Q: What does DFT (r2SCAN) give for Hf2 S3 (space group C2/m)?
A: The optical reflectivity at a wavelength of 589 nm is 45.59 %, the refractive index n (λ = 589 nm) is 1.311, the extinction coefficient κ (λ = 589 nm) is 2.073, the refractive index n (λ = 193 nm) is 2.348 and the extinction coefficient κ (λ = 193 nm) is 1.631.

Q: What does DFT (r2SCAN) give for Re4 Ta2 W1 (space group C2/m)?
A: The a-axis length is 9.515 Å, the lattice parameter b is 4.434 Å, the unit cell dimension c is 5.249 Å, the mass per unit volume is 19.46 g/cc, the average nearest-neighbor distance ⟨dNN⟩ is 2.710 Å and the β (conventional cell) is 96.01 deg.

Q: What does hybrid DFT (HSE06) give for Ag1 Ga1 Hg2 S2 Se2 (space group Cm)?
A: The ΔEf is -0.38 eV atom⁻¹.

Task: estimate the rev-vdW-DF2 result for S4 Ta1 W1 (space group P-6m2) (remark: without LO-TO splitting).
Answer: highest phonon wavenumber at q = 0 (without LO–TO splitting) 414 cm-1

Q: What does PET-OMAD-S (machine-learned potential) give for Hg2 Mg2 S1 Se3 (space group P3m1)?
A: The G_VRH is 12.75 GPa, the VRH Young's modulus is 35.23 GPa, the second-order elastic constant C11 is 69.16 GPa, the second-order elastic constant C12 is 45.74 GPa, the second-order elastic constant C13 is 34.82 GPa and the second-order elastic constant C33 is 76.00 GPa.

Q: What does hybrid DFT (HSE06) give for Ag4 S5 Te1 (space group I4/m) (under 2.5 GPa)?
A: The calculated band gap Eg is 0.00 eV.

Q: What does DFT (r2SCAN) give for Al1 Rh4 Sc2 Tl1 (space group P4/mmm)?
A: The second-order elastic constant C33 is 238.8 GPa, the second-order elastic constant C44 is 91.57 GPa, the Poisson's ratio from the Hill-averaged bulk and shear moduli is 0.296, the longitudinal sound speed in the polycrystalline material is 5.343 km/s, the isotropic aggregate VS is 2.874 km/s and the Debye temperature from elastic wave velocities is 380.9 K.

Task: estimate the DFT (r2SCAN) result for Fe1 S4 Ti2 (space group Fd-3m) (under 6 GPa).
Answer: mean density of states in a window of roughly ±0.4 eV centred on EF 0.672 states/eV per atom, spin polarization near EF 3.85 % and highest spin moment of any atom 2.585 μB

Q: What does hybrid DFT (HSE06) give for W1 Zn2 Zr5 (space group I4/mmm) ((110) in-plane biaxial strain of -1%)?
A: The calculated band gap Eg is 0.00 eV.

Q: What does rVV10 give for C8H9NSe (space group P-1)?
A: The average electron effective mass is 1.51 m₀.

Task: estimate the DFT (r2SCAN) result for Au1 In5 Sc1 (space group P4/mmm) (ε_[001] = -2%, uniaxial).
Answer: mean density of states in a window of roughly ±0.2 eV centred on EF 0.412 states/eV per atom, strain energy 1.873 meV/atom and σ (uniaxial, tension positive) -1.425 GPa

Q: What does DFT-PBEsol give for Al1 La3 Ru1 (space group Fmmm)?
A: The volume per atom is 25.9 Å^3/atom.

Q: What does mBEEF give for C10H10Cl4N2Pt (space group C2/m) (remark: doubtful: it includes the strain energy of another functional's geometry)?
A: The ΔEf is -0.22 eV atom⁻¹.

Task: estimate the hybrid DFT (HSE06) result for Ba1 Ga4 O7 (space group Pmn2_1).
Answer: E_onset (α = 10 μm⁻¹) 5.270 eV, optical reflectivity at a wavelength of 589 nm 7.686 %, refractive index n (λ = 589 nm) 1.767, extinction coefficient κ (λ = 589 nm) 0.000, refractive index n (λ = 193 nm) 2.009 and extinction coefficient κ (λ = 193 nm) 0.311

Task: estimate the DFT (r2SCAN) result for Ag9Au (space group P4/m).
Answer: ΔEf -0.03 eV atom⁻¹

Q: What does PET-OMat-S (machine-learned potential) give for Ag1 Cu1 Se2 Si1 Te2 Zn1 (space group C2)?
A: The volume per atom is 26.1 Å^3/atom.

Q: What does hybrid DFT (HSE06) give for EuAuZn2Ge (space group I4mm)?
A: The lowest Γ-point phonon frequency excluding acoustic modes (imaginary reported as negative) is 70.52 cm-1.

Task: estimate the GLLB-SC result for α-CuGaO2.
Answer: average electron effective mass 0.44 m₀

Task: estimate the DFT (LDA) result for Ni8Al (space group I4/mmm).
Answer: calculated band gap Eg 0.00 eV

Q: What does rMS-RPBEl give for Ag4 Ge1 (space group P4/nbm)?
A: The optical reflectivity at a wavelength of 589 nm is 66.78 %, the refractive index n (λ = 589 nm) is 2.595, the extinction coefficient κ (λ = 589 nm) is 4.281, the refractive index n (λ = 193 nm) is 0.965 and the extinction coefficient κ (λ = 193 nm) is 1.517.

Task: estimate the PBEsol+SOC result for Fe2 Sb1 Zr1 (space group P6_3/mmc) (remark: not the ground state).
Answer: net spin moment 0.68 μB/atom

Task: estimate the TPSS result for tetragonal LaVO4 (space group I4_1/amd) (ε_[100] = +1%, uniaxial).
Answer: average electron effective mass 1.25 m₀

Task: estimate the PET-OMAD-S (machine-learned potential) result for Pb2 S1 Sn2 Te3 (space group Pmmm).
Answer: K0 46 GPa

Q: What does SOGGA11 give for As1 Ta1 (space group Fm-3m)?
A: The K0 is 153 GPa.

Task: estimate the vdW-DF-C09 result for β-O (space group R-3m).
Answer: highest spin moment of any atom 1.000 μB

Task: estimate the r²SCAN+rVV10 result for Rh2NiCuAl4 (space group Amm2).
Answer: volume per atom 12.8 Å^3/atom

Q: What does DFT (r2SCAN) give for Cu1 Fe1 Hf4 P2 (space group Pm) (+3% axial strain along [001] at fixed cross-section)?
A: The mean density of states in a window of roughly ±0.2 eV centred on EF is 0.569 states/eV per atom, the strain energy is 11.25 meV/atom and the σ (uniaxial, tension positive) is 7.310 GPa.

Q: What does DFT (r2SCAN) give for Co1 F6 Ga1 (space group R-3) (fixed CrCoF6 cell)?
A: The average nearest-neighbor distance ⟨dNN⟩ is 1.893 Å and the avg. NN distance at the Ga site (6 neighbors) is 1.890 Å.

Q: What does r²SCAN+SOC give for Al2 S3 Se3 Zr2 (space group Pm)?
A: The mean density of states in a window of roughly ±0.2 eV centred on EF is 0.370 states/eV per atom.

Q: What does PET-OMat-S (machine-learned potential) give for In1 Ru2 Y3 (space group P4/mmm)?
A: The G_VRH is 38.41 GPa, the VRH Young's modulus is 99.81 GPa, the second-order elastic constant C11 is 155.9 GPa, the second-order elastic constant C12 is 58.71 GPa, the second-order elastic constant C13 is 49.83 GPa and the second-order elastic constant C33 is 123.7 GPa.

Task: estimate the hybrid DFT (HSE06) result for Co1 Fe4 Ni1 Pd2 (space group I4/mmm) ((001) in-plane biaxial strain of -1.2%).
Answer: net spin moment 1.95 μB/atom

Q: What does MS-B86bl give for C1 Ge3 Si1 (space group Cm) (remark: doubtful: it includes the strain energy of another functional's geometry)?
A: The ΔEf is 0.36 eV atom⁻¹.